ScRh2Ni in P4/mmm, No. 123 was studied in DFT (PBEsol), where its bulk modulus B equals 196 GPa.
CdZn3SeS2Te in Cm was studied in PET-OMAD-S (machine-learned potential), where its bulk modulus B equals 58 GPa.
TaMoAu2 in Pmmm, No. 47 was studied in MACE-MPA-0 (machine-learned potential), where its bulk modulus B equals 217 GPa.
Within PET-OMat-S (machine-learned potential), Ta2AuAl in P4/mmm is found to have a bulk modulus B of 168 GPa.
Al3BN2P2 in P3m1, No. 156 was studied in DFT (PBEsol), where its bulk modulus B equals 139 GPa.
Ca4Ni in Pm-3m was studied in PET-OMat-S (machine-learned potential), where its bulk modulus B equals 24 GPa.
Within EAM (force field), Fe2Co3Pt in P4mm, No. 99 (remark: doubtful: it relaxed to a cell whose proportions differ from the given one's by over 8%) is found to have a bulk modulus B of 219 GPa.
Within rVV10, HfZrPt2Se4Te4 in Cm, No. 8 is found to have a bulk modulus B of 39 GPa.
Within SevenNet-l3i5 (machine-learned potential), Sr4SeTe3 in Cmmm, No. 65 is found to have a bulk modulus B of 33 GPa.
Within PET-MAD-S 1.6+D3(BJ) (machine-learned potential), In2SbP in P-4m2, No. 115 is found to have a bulk modulus B of 54 GPa.
In2S2Te in I41md, No. 109 was studied in r2SCAN meta-GGA, where its bulk modulus B equals 19 GPa.
PdNiAgSn in I-4m2, No. 119 was studied in SevenNet-0 (machine-learned potential) (remark: doubtful: it relaxed to a cell whose proportions differ from the given one's by over 8%), where its bulk modulus B equals 120 GPa.
ZrSn2S5Se in P3m1, No. 156 was studied in rVV10, where its bulk modulus B equals 37 GPa.
Within MACE-MPA-0 (machine-learned potential), KCuC2 in P4/mmm, No. 123 is found to have a bulk modulus B of 39 GPa.
BaTeWO6 in P3, No. 143 was studied in r2SCAN meta-GGA, where its bulk modulus B equals 48 GPa.
Within DFT (PBEsol), MnInGaTe4 in I-4, No. 82 (remark: not the ground state) is found to have a bulk modulus B of 30 GPa.
Within r²SCAN+D3(BJ), VPtS3Se in P3m1, No. 156 is found to have a bulk modulus B of 42 GPa.
Within DFT (PBEsol), BiInF4 in C2/c, No. 15 is found to have a bulk modulus B of 12 GPa.
Within r2SCAN meta-GGA, chalcopyrite CdSiAs2 in I-42d is found to have a bulk modulus B of 69 GPa.
Cs2Li2SSe in P4mm was studied in PET-OMat-S (machine-learned potential), where its bulk modulus B equals 17 GPa.
Within HSE06 hybrid DFT, CoAlSb in F-43m, No. 216 is found to have a bulk modulus B of 138 GPa.
Within PET-OMat-S (machine-learned potential), Y6Pt3Al2Ga in C2, No. 5 is found to have a bulk modulus B of 76 GPa.
BaPdGa in P-6m2, No. 187 was studied in SevenNet-l3i5 (machine-learned potential), where its bulk modulus B equals 44 GPa.
Within DFT (PBEsol), Pb5Se7 in C2/m is found to have a bulk modulus B of 38 GPa.
Within DFT (PBEsol), TiPt3In2 in P4/mmm, No. 123 is found to have a bulk modulus B of 170 GPa.
In5GaNP4As in R3, No. 146 was studied in MACE-MPA-0+D3(BJ) (machine-learned potential), where its bulk modulus B equals 76 GPa.
Within MACE-MPA-0 (machine-learned potential), LiCa2SbO in P4/mmm is found to have a bulk modulus B of 57 GPa.
HfNbSi in Ima2, No. 46 was studied in PET-OMat-S (machine-learned potential), where its bulk modulus B equals 158 GPa.
TaNbCr4C4N2 in Imm2 was studied in DFT (PBEsol), where its bulk modulus B equals 346 GPa.
Within Stillinger-Weber (force field), CdZn4Se2Te3 in R3m, No. 160 is found to have a bulk modulus B of 62 GPa.
Within DFT (PBEsol), LiAgZnGeTe4 in I-4 is found to have a bulk modulus B of 38 GPa.
Within SevenNet-0 (machine-learned potential), InScTi2Ag2 in I4mm is found to have a bulk modulus B of 90 GPa.